DFT results

* CdZnTe2 (P-4m2): PBEsol calculated energy band gap 0.9 eV
* SbBN2 (P-6m2): r2SCAN+rVV10 density of states within about 0.2 eV of the Fermi energy 0.394 states/eV per atom, ⟨vF⟩ 3.768 10⁵ m/s
* LiIrAl2 (Fm-3m): optB88-vdW density of states within about 0.2 eV of the Fermi energy 0.389 states/eV per atom, ⟨vF⟩ 7.776 10⁵ m/s
* In3GaS6 (R3): PBEsol+D3(BJ) (remark: doubtful: it includes the strain energy of another functional's geometry) enthalpy of formation -0.7 eV atom⁻¹
* Cd2SeTe (R3m), biaxially strained by +3% in the (0001) plane: r2SCAN+D4 calculated smallest valence-to-conduction band gap at the same k-point 0.715 eV
* NaBiZr2O6 (R3), biaxially strained by -1% in the (10-10) plane: HSE06@PBE calculated energy band gap 4.4 eV
* RbAu (Pm-3m), +2.25% biaxial strain in the (001) plane: PBE one-third of the trace of the high-frequency dielectric tensor 5.114
* Sr2RuNbO6 (I4/m): PBE density of states within about 0.2 eV of the Fermi energy 0.336 states/eV per atom, spin polarization near the Fermi level -85.54 %, largest on-site spin moment 0.768 μB
* Ga5P2As3 (R3m): PBEsol unit cell dimension a 3.938 angstrom, cell parameter along the c axis 48.24 angstrom, mass density 4.885 g/cm3, average nearest-neighbor distance 2.391 angstrom
* WHfCSi (R3m), on the lattice of WTiCSi: r2SCAN average nearest-neighbor distance 2.240 angstrom, average distance from the Hf site to its 3 nearest neighbors 2.187 angstrom
* EuAgBi (P63/mmc), biaxially strained by +2% in the (0001) plane: PBEsol largest on-site spin moment 6.597 μB, elastic strain energy 7.482 meV/atom, mean in-plane stress σ∥ (positive = tensile) 2.203 GPa
* MnFeBr4, 2D slab, uniaxial strain of +4% in the sheet plane, transverse to the shortest primitive vector, no Poisson relaxation: LDA net magnetic moment μ 1.5 Bohr magnetons per atom